| compound | space group | system | theory | remark | result |
|---|---|---|---|---|---|
| single Co adatom on fcc Co(100) | - | - | transition-state theory on RPBE | the same calculation in r2SCAN+rVV10 missed its lab check on barriers | k_hop per path along the easiest direction (T = 25 °C) 10 s⁻¹; k_hop per path along the easiest direction (T = 100 °C) 2200 s⁻¹; k_hop per path along the easiest direction (T = 250 °C) 950000 s⁻¹; k_hop per path along the easiest direction (T = 400 °C) 2.7e+07 s⁻¹ |
| initially bare Si0.5Ge0.5(100), with buckled dimers (p(2×2)), after adsorbing 6.5 F per nm² | - | removal of one surface atom as SiF4(g), cell area 1.23 nm² | r²SCAN+rVV10 | not checked against measurements; a rebuilt layer, which a real surface needn't reach; an upper bound; one random arrangement of the alloy | energy of removal at the most favourable site found, using surface ligands where any are needed 1.52 eV |
| MnP-type nickel monosilicide | - | relaxed using the r2SCAN functional, b the shortest axis and c the longest | PBEsol | - | G/A (ballistic) across (001) 0.514 ×10¹⁵ S/m²; G/A (ballistic) across (100) 0.648 ×10¹⁵ S/m²; G/A (ballistic) across (010) 0.573 ×10¹⁵ S/m²; G/A (ballistic) across (110) 0.617 ×10¹⁵ S/m²; G/A (ballistic) across (101) 0.632 ×10¹⁵ S/m²; G/A (ballistic) across (011) 0.570 ×10¹⁵ S/m² |
| a-Al2O3-coated a-In3GaZn2O8 | - | O atom (bonded to 2 Al at 1.75 to 1.77 Å and 1 Ga at 2.17 Å; 4.9 Å from the defect's centre; 1.8 Å into the amorphous Al2O3 from the interface) at an O vacancy (charge 0; 2.8 Å into the amorphous In3GaZn2O8 from the interface) in a stack | PBEsol ΔSCF on HSE06 geometries | atoms' shifts narrowly missed their lab check; one small model of the interface; includes a wider rearrangement of the stack; includes this model's interface dipole | O 1s binding energy shift relative to the average inside the defect-free amorphous In3GaZn2O8 0.78 eV; O 1s initial-state shift with respect to the average binding energy in the interior of the amorphous In3GaZn2O8 without the defect -0.22 eV; final-state contribution to the O 1s core-level shift relative to the mean line inside defect-free amorphous In3GaZn2O8 1.00 eV |
| gaseous CrBr2 | - | - | ωB97M-V//PBE0-D3(BJ) | - | spin multiplicity 2S+1 of the electronic ground state 5 |
| CH3NCCH2 adsorbed on Al/Sc-terminated Al3Sc(111) | - | - | rev-vdW-DF2 | this method missed its lab check | adsorbate binding energy (negative = attractive) -2.56 eV; formation energy relative to CH4(g), NH3(g) and H2(g) 2.55 eV |
| amorphous In2O3 | - | O atom (neighbours In at 2.11 Å (which has 5 O), In at 2.13 Å (6 O), In at 2.16 Å (6 O), In at 2.44 Å (5 O)), pristine structure from quench run 4, 1 eV line broadening, absolute energy scale set by the measured peak of ZnO | r²SCAN with half a core hole | not checked against measurements; a learned potential made the glass | O K-edge absorption cross section at the 1st of 2 peaks 1.47 Mb; X-ray absorption cross-section σ at the 2nd of 2 O K-edge peaks 0.90 Mb |
| gas-phase dissociative electron attachment e⁻ + tBuF → tBu⁻ + F | - | parent molecule: tert-butyl fluoride | r²SCAN-D4//ωB97X-D3(BJ) | not checked against measurements | thermochemical threshold E_th(0 K) 4.98 eV |
| polar orthorhombic (Pca21) HfO2 with Sr on 6.25% of the cation sites and compensating vacancies on 3.12% of the O sites | - | (111) film at 0% biaxial strain, one quasi-random Hf30Sr2O62 cell, single domain, axis 1 the long one and 3 along the polarization as counted from fluorite | r²SCAN | not checked against measurements | effective thin-film piezoelectric coefficient d33,f (substrate-clamped, along the surface normal) -3.72 pm/V |
| amorphous InGaZnO4 (cooled at 270 K/ps) | - | In atom (neighbours O at 2.04, 2.09, 2.10, 2.18 and 2.26 Å; nearest metal In at 3.13 Å; 4.93 Å from the defect) at an O vacancy (charge +1; the missing O was bonded to 2 Ga and 1 Zn; nearest metals Ga at 1.8 Å, Ga at 2.0 Å, Zn at 2.5 Å, Zn at 3.1 Å and In at 3.3 Å) | LAK on r²SCAN geometries | not checked against measurements; a learned potential made the glass; the isotropic part lacks core polarization; this form is never the stable one in HSE06 | ¹¹⁵In isotropic hyperfine coupling constant 65.0 MHz; principal ¹¹⁵In hyperfine coupling constant of least magnitude 62.2 MHz; intermediate-magnitude principal value of the ¹¹⁵In hyperfine tensor 62.6 MHz; principal value of A(¹¹⁵In) with the largest magnitude 70.2 MHz |
| adsorbed O3 on the iridium (111) surface already bearing 1.9 methylcyclopentadienyl groups per square nanometer | - | A = 1.61 nm² | optB88-vdW//rev-vdW-DF2 | the same calculation in rev-vdW-DF2 missed its lab check on clean surfaces; includes a transfer of charge that depends on the cell, and is probably overstated; an adsorbed state may be short-lived; only a state on top of the layer, and a chemisorbed one may have been missed; it may split as it lands | adsorbate binding energy (negative = attractive) -1.05 eV |
| gas-phase dissociative ionization e⁻ + Nb(NEt2)3 → Nb(NEt2)2 + NEt2⁺ (rearranged) + 2 e⁻ | - | - | PBE0-D3(BJ)//ωB97X-D3(BJ) | not checked against measurements | thermochemical threshold E_th(0 K) 8.28 eV |
| polar orthorhombic (Pca21) Hf0.5Zr0.5O2 with uncompensated vacancies on 1.56% of the O sites | - | (001) film at -2% biaxial strain, one quasi-random Hf16Zr16O63 cell, uniform polarization reversal through the tetragonal structure | PBEsol | not checked against measurements | switching barrier E_b 58.7 meV per formula unit; energy of the switched state referenced to the as-built state, dopants staying on the same sites -0.2 meV per formula unit; ½ΔP on switching, c-axis component 61.2 μC/cm2 |
| Nd-doped wurtzite AlN with Nd on 4.17% of cation sites | - | zero stress, one Al46Nd2N48 special quasirandom structure (SQS) | HSE06 | this method missed its lab check; 4f levels left out | calculated band gap E_g (counting any defect levels) 5.1 eV |
| ferroelectric lithium niobate | - | point defect Zn_{Li}, Δμ_i = 0 for all elements, relative to the elemental phases | r²SCAN with HSE06 band edges | not checked against measurements | defect formation energy at mid-gap 0.86 eV; q minimizing the formation energy E_f(q) at E_F = E_g/2 above the VBM 1 e |
| Ru(0001) (clean surface) | - | reaction [CHO2]* + Ru(tmm)(CO)3 → [CHO2]Ru(tmm)(CO)2* + CO (Ru(tmm)(CO)3 = tricarbonyl(trimethylenemethane)ruthenium) at a full inhibitor layer of HCOOH (bound by HCOOH → CHO2* + ½ H2; 7.6 per nm²), 1.57 nm² supercell, gas pressure 10 Pa | transition-state theory on r²SCAN+rVV10 | not checked against measurements; an unconfirmed saddle; with estimated vibrations | log10(A / s⁻¹) for the reaction from the adsorbed state at 250 °C 12.5; log10 of the surface reaction rate constant relative to the adsorbed state, k in s⁻¹, T = 250 °C -10.9 |
| C substituting for one Co atom at a depth of 3.0 Å in Co/Si-terminated CoSi(100) | - | relaxed C position: off-site | RPBE on rescaled rev-vdW-DF2 geometries | the same calculation in rev-vdW-DF2 missed its lab check on pure metals; metastable, as the impurity lies lower away from the site; reference state: run without spin, though it may be magnetic | segregation energy ΔE_seg referenced to a like site 4.3 Å beneath the surface (negative values favour this site) -0.93 eV |
| S_ad on free-standing ML 2H-MoTe2 | - | - | rev-vdW-DF2 | not checked against measurements | neutral formation energy referenced to α-S 0.97 eV |
| quartz (silica) | P3221, no. 154 | point defect As_{Si}, charge 0, spin 1/2, about C2 symmetry, nucleus: As with 4 O at 1.74 to 1.82 Å, part of the defect and with the most spin | HSE06 | this charge is never the stable one; the isotropic part lacks core polarization; in a test radical the isotropic part was over 25% off the all-electron value | arsenic-75 hyperfine tensor eigenvalue with the smallest absolute value 3978 MHz; intermediate-magnitude principal value of the ⁷⁵As hyperfine tensor 4024 MHz; largest-magnitude principal value of the ⁷⁵As hyperfine tensor 4261 MHz |
| amorphous phase of In-Ga-Zn-O with 2:3:1 cation stoichiometry | - | In atom (neighbours O at 2.08, 2.09, 2.11, 2.16 and 2.17 Å; nearest metal Ga at 3.10 Å; 4.34 Å from the defect) at an O vacancy (charge +1; the missing O was bonded to 2 In and 1 Ga; nearest metals Ga at 1.8 Å, In at 2.5 Å, In at 2.5 Å, Zn at 2.9 Å and Ga at 3.0 Å) | LAK on r²SCAN geometries | not checked against measurements; a learned potential made the glass; it may ionize in a larger cell; the isotropic part lacks core polarization; this form is never the stable one in HSE06 | ¹¹⁵In isotropic hyperfine coupling constant 102 MHz; principal ¹¹⁵In hyperfine coupling constant of least magnitude 101 MHz; intermediate-magnitude principal value of the ¹¹⁵In hyperfine tensor 101 MHz; principal value of A(¹¹⁵In) with the largest magnitude 106 MHz |
| gas-phase reaction P(iPr)3 → PH(iPr)2 + propene | - | - | r²SCAN-D4//PBE0-D3(BJ) | not checked against measurements | single-step barrier height in enthalpy at 298 K 271.4 kJ mol⁻¹ |
| organosilicate glass (SiCOH) with one methyl group to three Si (modelled as Si30C10O55H30) | - | reaction Si-O + HF → Si-F + H-O of one molecule with one Si-O bond, at one 1.6 Å bond picked as typical, with the attacked Si bonded to 4 O, and the leaving O to 2 Si at an angle of 164° to the bond | r²SCAN on r²SCAN+rVV10 geometries | not checked against measurements; the glass is a bond-switching model | reactant complex energy with respect to the isolated molecule and the empty glass -0.34 eV |
| Cu(111) (clean surface) | - | reaction RuO4 → RuO3* + O* at a full inhibitor layer of methanethiol (bound by MeSH → CH3S* + ½ H2; 6.1 per nm²), less one molecule per cell,, 1.48 nm² supercell, gas pressure 10 Pa | transition-state theory on r²SCAN+rVV10 | not checked against measurements; an unconfirmed saddle; the inhibitors move aside, over an unknown barrier; with estimated vibrations | Arrhenius activation energy for reaction from the adsorbed state (250 °C) 0.71 eV; log10(A / s⁻¹) for the reaction from the adsorbed state at 250 °C 13.2; log10 of the surface reaction rate constant relative to the adsorbed state, k in s⁻¹, T = 250 °C 6.3; log10 of the reverse rate constant in s⁻¹ at 250 °C 11.5; base-10 logarithm of the per-site forward rate in s⁻¹ at 250 °C, assuming no reverse reaction 4.3 |
| tungsten (W) | - | point defect Ni_{W} | PBEsol | this method missed its lab check | relaxation volume -4.0 Å3; biaxial strain coefficient of the formation energy, (110) plane, tensile strain positive 93 meV/%; strain derivative of the defect formation energy under uniaxial tension along [100] 36 meV/% |
| tetragonal LaPt2Ge2 | P4/nmm, no. 129 | - | r²SCAN | - | length of lattice vector a 4.421 angstrom; lattice constant c 9.967 angstrom |
| rock salt GaN with Ca on 4.17% of the cation sites and Ta on 2.08% of the cation sites | - | stress-free, one quasi-random Ga45Ca2TaN48 cell | r²SCAN+rVV10 | - | average QTAIM atomic charge of Ga 1.74 e; average QTAIM atomic charge of Ta 2.69 e; average QTAIM atomic charge of Ca 1.43 e; average QTAIM atomic charge of N -1.75 e |
| fluorite-type PtGa2 | Fm-3m, no. 225 | - | RPBE | not checked against measurements | G/A (ballistic) across (001) 0.916 ×10¹⁵ S/m²; G/A (ballistic) across (110) 0.873 ×10¹⁵ S/m²; G/A (ballistic) across (111) 0.913 ×10¹⁵ S/m²; orientation-averaged ballistic conductance per unit area 0.898 ×10¹⁵ S/m² |
| interstitial-type H defect near the boundary of non-crystalline Al2O3 on non-crystalline InGaZnO4 | - | 6.5 Å inside a-InGaZnO4 from interface 2, coordinated by 1 O (q = +1) or 2 Zn (q = -1) | HSE06 | one site in one model | net spin moment, q = +1 0.00 Bohr magnetons; H–O bond length, the shortest bond of the H atom, in charge state +1 0.984 angstrom; IAO partial charge on H (charge state +1) 0.38 e |
| cubic nickel monoaluminide (NiAl) | Pm-3m, no. 221 | Mg diffusion via vacancies, Al sublattice, paired with V_Al, rich limits at the elemental references or the onset of spontaneous vacancy formation, other compounds not considered | r²SCAN | this method missed its lab check; an upper bound; diffusion in real samples may be far faster | Ni-rich activation energy for diffusion via equilibrium vacancies 3.00 eV; Al-rich activation energy for diffusion via equilibrium vacancies 4.05 eV |
| 2H-molybdenum disulfide | - | F_{S}-O_{S} pair, 2H polytype, at the measured lattice, charge +1, atom: O with 3 Mo at 2.04 Å and 1 F at 2.38 Å, part of the defect | PBEsol ΔSCF on r²SCAN geometries | such values missed their lab check | O 1s BE shift referenced to the oxygen-on-sulfur defect with charge 0 0.69 eV |
| a Si vacancy near the interface of SiO2 on the polar faces of 4H-SiC | - | 6.4 Å into the 4H-SiC from interface 2, the C face, (000-1), of 4H-SiC against SiO2, at a site bonded to 4 C | r²SCAN | one site in one model; the defect moves or rebonds away from this site; the same calculation in HSE06 missed its lab check | (+2/+1) charge transition level above the VBM of 4H-SiC 0.90 eV; (+1/-1) charge transition level above the VBM of 4H-SiC 1.44 eV |
| Cp adsorbed on Si-terminated C49-TiSi2(021) (axes a < c < b) | - | - | rev-vdW-DF2 | this method missed its lab check | formation energy ΔE_f with respect to gaseous CH4 and H2 5.28 eV |